Computed values

HISS predicts that an H-occupied O vacancy in amorphous In-Sn oxide with In:Sn = 1:1 (mean over sites, E_F = E_c, versus ½O₂ and ½H₂) (remark: a learned potential made the glass; not checked against measurements) has a defect formation energy E^f[X^q] for q = +1 of 3.28 eV.
r²SCAN+rVV10//rev-vdW-DF2 predicts that SiH₂CH₃ adsorbed on Si-terminated tetragonal MoSi₂(112) precovered with 4.0 N(CH₃)₂ per nm² (1.24 nm² surface supercell) (remark: the same calculation in rev-vdW-DF2 missed its lab check on clean surfaces) has an energy of formation from CH₄(g), SiH₄(g) and H₂(g) of -0.09 eV and a weakening of adsorption relative to the clean surface (positive if weaker) of 0.58 eV.
DFT (r2SCAN) gives zinc substituting for hafnium near the interface of amorphous HfO₂ on amorphous In₃GaZn₂O₈ (depth 1.7 Å in a-HfO₂ from interface 2, CN(O) = 6, E_F at the a-In₃GaZn₂O₈ VBM, chemical potentials from hcp Zn and hcp Hf) (remark: one site in one model; not converged with the cell's size; not checked against measurements) an E^f (q = -2) of 10.62 eV.
HISS gives an O vacancy near the interface of HfO₂/SiO₂ on the Si(001) substrate (0.9 Å into the amorphous HfO2 from interface 3, the second interface of SiO2 with HfO2, at a site bonded to 2 Hf + 1 Si, Fermi level at the VBM of Si, against O2 molecules) (remark: one site in one model; not checked against measurements) an E^f (q = +1) of 6.51 eV and an E^f (q = 0) of 6.47 eV.
hybrid DFT (HSE06) gives a near-interface V_Si for HfO₂/SiO₂ on Si₀.₇₅Ge₀.₂₅(001) with the in-plane lattice constant of Si (4.5 Å into the Si0.75Ge0.25 from interface 4, the lower (001) face of Si0.75Ge0.25 against SiO2, at a site bonded to 1 Ge + 3 Si, Fermi level at the VBM of Si0.75Ge0.25, against Si) (remark: one site in one model; includes a wider rearrangement of the stack; not checked against measurements) an E^f (q = 0) of 3.34 eV.
r²SCAN+rVV10//rev-vdW-DF2 predicts that the BH₂ adsorbate on the Mo(110) slab with a pre-existing adlayer of 2.3 Cp rings/nm² (1.75 nm² surface supercell) (remark: the same calculation in rev-vdW-DF2 missed its lab check on clean surfaces) has a formation energy referenced to gas-phase BH₃ and H₂ of -2.77 eV.
RPBE//rev-vdW-DF2 predicts that CF on Rh(100) (remark: the same calculation in rev-vdW-DF2 missed its lab check) has an energy of formation from CH₄(g), HF(g) and H₂(g) of 1.47 eV.
DFT (r2SCAN) predicts that a Ga vacancy near the interface of SiO2 on the polar faces of GaN (3.9 Å into the GaN from interface 2, the N face, (000-1), of GaN against SiO2, at a site bonded to 4 N, Fermi level at the VBM of GaN, against α-Ga) (remark: one site in one model; the defect moves or rebonds away from this site; not checked against measurements) has an E^f (q = +1) of 7.30 eV.
r²SCAN+rVV10//rev-vdW-DF2 predicts that SiCl₃ adsorbed on Ni-terminated δ-Ni₂Si(100) (axes b < a < c) precovered with 2.9 PF₃ per nm² (1.05 nm² surface supercell) (remark: the same calculation in rev-vdW-DF2 missed its lab check on clean surfaces) has an energy of formation from HCl(g), SiH₄(g) and H₂(g) of -4.21 eV and a weakening of adsorption relative to the clean surface (positive if weaker) of 0.02 eV.
DD-PBE0 predicts that interstitial Cl in amorphous In-Ga-Zn oxide (In:Ga:Zn = 1:3:2) (at a site where it rests at charge -1 as a chloride ion, with Cl bonded to Ga at 2.35 Å, Ga at 2.55 Å, Fermi level at the conduction band minimum, against ½Cl2) (remark: a learned potential made the glass; not checked against measurements; one site in one model; includes a lasting rearrangement of the glass) has a defect formation energy E^f[X^q] for q = -1 of -1.58 eV.
hybrid DFT (HSE06) gives interstitial O near the interface of amorphous HfO2 on amorphous In2O3 (3.1 Å into the amorphous HfO2 from interface 1, bonded to 3 Hf at charge 0, bonded to 3 Hf at charge -2, Fermi level at the VBM of amorphous In2O3, against O2 molecules) (remark: one site in one model; includes a wider rearrangement of the stack; the defect moves or rebonds away from this site; not converged with the cell's size; not checked against measurements) an E^f (q = 0) of -0.24 eV.
r²SCAN+rVV10//rev-vdW-DF2 gives CHCH2CO adsorbed on Ir(100) (remark: the same calculation in rev-vdW-DF2 missed its lab check) an energy of formation from CH₄(g), H₂O(g) and H₂(g) of 2.73 eV.